According to rev-vdW-DF2, the band of the O-H stretch of weakly hydrogen-bonded OH bonded to Si (the lower in wavenumber of 2 such; 4 modes per cell) at the reacting site before the step O-H* + RuCpEt(CO)2 → O-Ru(C5H5)(CO)2* + C2H6 on α-cristobalite SiO2(101) with 4.9 single silanols per nm² (1.6 nm² cell) has an average length of the bonds undergoing the stretching vibration of 0.981 Å.

At the DFT-PBEsol level, the band of the N-H stretch of hydrogen-bonded NH2 bonded to Si (the lower in wavenumber of 2 such; one mode per cell) at the reacting site before the step N-H* + N-Hf(NH2)3* → (N)2Hf(NH2)2* + NH3 (earlier: HfCl4 binds at N-H and loses Cl as HCl, then NH3 replaces the grafted group's Cl with NH2, releasing HCl (three times)) on β-Si₃N₄(0001) with NH₂ and NH coverages of 6.0 and 6.0 nm⁻² (lateral cell size 1.5 nm²) shows an average length of the bonds undergoing the stretching vibration of 1.046 Å.

At the DFT-PBEsol level, the band of the Hf-Cl stretch of Cl bonded to Hf (one mode per cell) at the reacting site before the step HfCl3* → HfCl2* + Cl* (earlier: HfCl4 dissociates at its bond to Cl) on clean monoclinic HfO₂(1̄11) surface (lateral cell size 1.3 nm²) shows an average length of the bonds undergoing the stretching vibration of 2.308 Å.

According to r2SCAN+rVV10, the band of the Si-H stretch of SiH2 bonded to N and O (the higher in wavenumber of 2 such; one mode per cell) at the reacting site before the step O-H* + O-SiH2(NEt2)* → (O)2SiH2* + HNEt2 (earlier: SiH2(NEt2)2 binds at O-H and loses NEt2 as HNEt2) on a-InGaZnO₄ terminated by OH at an areal density of 6.9 nm⁻² (lateral cell size 1.2 nm²) (remark: one small patch, and a learned potential made the glass) has an average length of the bonds undergoing the stretching vibration of 1.485 Å and an axial component of the bond's Cartesian interatomic force constant of 15.9 eV/Å².

At the DFT-PBEsol level, the band of the Ge-H stretch of GeH bonded to three Si (2 modes per cell) at the reacting site before the step H* + H* → H2(g) (at two top atoms that face each other across a trough (Ge-H and Ge-H)) on (110)-oriented Si with H surface termination (lateral cell size 1.3 nm²) shows an average length of the bonds undergoing the stretching vibration of 1.548 Å.